Calculated properties

When Cd2SiO4 (Fddd) is calculated with HSE06+BSE, the index of refraction at 589 nm (excitons included) is 2.006.